## decomposition step of surface-bound cyclic C(CHCH)CHCHCHCH to cyclic C(CHC)CHCHCHCH plus adsorbed H on Ru(10-11)
RPBE//rev-vdW-DF2 results
remark: not checked against measurements
reaction energy relative to isolated adsorbed species, without coadsorbate interactions: -0.38 eV

## MoCl5* + AlH3* → AlH3Cl* + MoCl4* on Mo(110)
r2SCAN+rVV10//rev-vdW-DF2 results
remark: this method puts whole depositions too far uphill; a bond is so stretched that an adsorbate may be little more than its pieces
reaction energy relative to isolated adsorbed species, without coadsorbate interactions: -0.83 eV